crystal, space group, functional, p-type pinning energy relative to the VBM [eV], n-type doping limit below the conduction band minimum [eV]
Cd3BeTe4, I-42m, "the study of doping limits (r2SCAN, against HSE06's band edges)", -0.41, 0.20